When MgCd2HgSe4 (I-42m) (-2.4% biaxial strain in the (001) plane) is calculated with OFR2, the E_strain is 4.719 meV per atom and the average in-plane stress (tensile positive) is -1.045 GPa.
When tetragonal BaCa4Cd (P4/mmm) (-3% biaxial strain in the (001) plane) is calculated with PET-OMAD-S (machine-learned potential), the E_strain is 5.749 meV per atom and the average in-plane stress (tensile positive) is -0.821 GPa.
When tetragonal Ga3BP4 (P-4m2) (+1.5% biaxial strain in the (001) plane) is calculated with LDA, the E_strain is 4.108 meV per atom and the average in-plane stress (tensile positive) is 2.497 GPa.
We ran PBEsol on chalcopyrite-type ZnSiP2 (+2% biaxial strain in the (100) plane) and found that its E_strain is 6.345 meV per atom and its average in-plane stress (tensile positive) is 2.835 GPa.
When tetragonal GaAl2N3 (I-4m2) (-4.5% uniaxial strain along [001]) is calculated with PET-OMat-S+D3(BJ) (machine-learned potential), the E_strain is 11.62 meV per atom and the uniaxial stress (tension positive) is -6.899 GPa.
We ran rMS-RPBEl on Rb2Li2ThO4 (C2/m) (+1.5% biaxial strain in the (010) plane) (remark: doubtful: the cell isn't fully relaxed) and found that its E_strain is 2.186 meV per atom and its average in-plane stress (tensile positive) is 1.501 GPa.
When tetragonal Cs2GeF2Cl4 (I4/mmm) (+3% biaxial strain in the (001) plane, other dimensions held) is calculated with LDA, the E_strain is 4.526 meV per atom and the average in-plane stress (tensile positive) is 0.859 GPa.
When orthorhombic tridymite (SiO2) (C222_1) (+1% biaxial strain in the (100) plane) is calculated with rigid-ion Morse (force field), the E_strain is 0.862 meV per atom and the average in-plane stress (tensile positive) is 0.964 GPa.
When tetragonal Mo2IrSi3 (P4/mmm) (+3% biaxial strain in the (110) plane, other dimensions held) is calculated with PET-OMat-S (machine-learned potential), the E_strain is 33.46 meV per atom and the average in-plane stress (tensile positive) is 11.96 GPa.
We ran MEAM (force field) on VPd (Pmma) (-0.75% uniaxial strain along [100]) and found that its E_strain is 0.566 meV per atom and its uniaxial stress (tension positive) is -1.691 GPa.
When rhombohedral ordered Cd0.2Zn0.8S (R3m) (+3.6% shear strain between [0001] and [11-20]) is calculated with PET-OMat-S (machine-learned potential), the E_strain is 2.168 meV per atom and the shearing stress is 0.885 GPa.
When SrCO3 (R3m) (+1.5% uniaxial strain along [0001]) is calculated with LDA, the E_strain is 0.174 meV per atom and the uniaxial stress (tension positive) is 0.622 GPa.
When BiSb3S4Te2 (Cm) (-2% uniaxial strain along [010]) is calculated with r2SCAN+D3(BJ), the E_strain is 2.558 meV per atom and the uniaxial stress (tension positive) is -1.522 GPa.
When triclinic MgZnSeS (P1) (-2.4% biaxial strain in the (001) plane) is calculated with LDA, the E_strain is 6.698 meV per atom and the average in-plane stress (tensile positive) is -2.147 GPa.
We ran HSE06 on hexagonal BaSi2 (P6/mmm) (-3% biaxial strain in the (11-20) plane, other dimensions held) (remark: doubtful) and found that its E_strain is 18.50 meV per atom.
When rhombohedral MgAl2SnO6 (R3) (+0.5% biaxial strain in the (0001) plane) is calculated with rigid-ion Morse (force field), the E_strain is 0.686 meV per atom and the average in-plane stress (tensile positive) is 2.242 GPa.
We ran PBEsol on trigonal YAlN2 (P3m1) (-1.5% uniaxial strain along [1-100]) and found that its E_strain is 1.336 meV per atom and its uniaxial stress (tension positive) is -1.978 GPa.
When Au3Cu (Pm-3m) (+2% biaxial strain in the (110) plane) is calculated with HSE06, the E_strain is 5.897 meV per atom and the average in-plane stress (tensile positive) is 3.440 GPa.
When ZnAl2O4 spinel (-2.25% uniaxial strain along [110]) is calculated with r²SCAN, the E_strain is 4.551 meV per atom and the uniaxial stress (tension positive) is -6.926 GPa.
When 8H-SiC (P63mc) (+3% uniaxial strain along [0001]) is calculated with PET-MAD-S 1.6 (machine-learned potential), the E_strain is 13.67 meV per atom and the uniaxial stress (tension positive) is 14.03 GPa.
We ran Stillinger-Weber (force field) on β-HgS (+1% uniaxial strain along [001]) and found that its E_strain is 0.392 meV per atom and its uniaxial stress (tension positive) is 0.504 GPa.
We ran PET-MAD-S 1.6+D3(BJ) (machine-learned potential) on orthorhombic MgCdSTe (Pmm2) (-1.5% biaxial strain in the (001) plane) and found that its E_strain is 1.784 meV per atom and its average in-plane stress (tensile positive) is -0.701 GPa.
When monoclinic CsSnF2Br (Cm) (+1.5% uniaxial strain along [010]) is calculated with PBEsol+D3(BJ), the E_strain is 0.336 meV per atom and the uniaxial stress (tension positive) is 0.435 GPa.
When thortveitite (Sc2Si2O7) (C2/m) (+2.4% biaxial strain in the (001) plane) is calculated with r²SCAN, the E_strain is 9.963 meV per atom and the average in-plane stress (tensile positive) is 5.673 GPa.
When hexagonal Ba2SrCl6 (P-62m) (+1.5% shear strain between [1-100] and [0001]) is calculated with LDA, the E_strain is 0.439 meV per atom and the shearing stress is 0.360 GPa.
We ran PET-OMat-S (machine-learned potential) on inverse Heusler Mn2FeGa (F-43m) (-3% biaxial strain in the (001) plane, other dimensions held) and found that its E_strain is 22.44 meV per atom and its average in-plane stress (tensile positive) is -11.22 GPa.
We ran PBEsol on Ba2Ta2O7 (Imma) (+1.2% shear strain between [001] and [010]) and found that its E_strain is 0.643 meV per atom and its shearing stress is 1.174 GPa.
When orthorhombic Pb2MgSSe2 (Imm2) (-0.75% uniaxial strain along [100]) is calculated with PET-OMat-S (machine-learned potential), the E_strain is 0.283 meV per atom and the uniaxial stress (tension positive) is -0.467 GPa.
When cubic ordered Mg0.75Hg0.25Te (P-43m) (-1.5% uniaxial strain along [001]) is calculated with r²SCAN, the E_strain is 0.529 meV per atom and the uniaxial stress (tension positive) is -0.323 GPa.
When Be4SO3 (Amm2) (+2% biaxial strain in the (001) plane, other dimensions held) is calculated with r²SCAN, the E_strain is 8.294 meV per atom and the average in-plane stress (tensile positive) is 7.163 GPa.
When trigonal In2Ga2PSb3 (P3m1) (-1.6% uniaxial strain along [0001]) is calculated with r²SCAN, the E_strain is 2.508 meV per atom and the uniaxial stress (tension positive) is -1.691 GPa.
When AlBP2 (P3m1) (-2% uniaxial strain along [11-20]) is calculated with r²SCAN, the E_strain is 4.095 meV per atom and the uniaxial stress (tension positive) is -4.112 GPa.